Calculated properties

FeNi9Cu2 (P4/mmm), -1.2% uniaxial strain along [001] by GGA-PBEsol -> magnetic moment 0.61 μB/atom
rhombohedral PtCo3Ga4 (R3), in the PtPd3Ga4 lattice by GGA-PBEsol -> calculated band gap 0.00 eV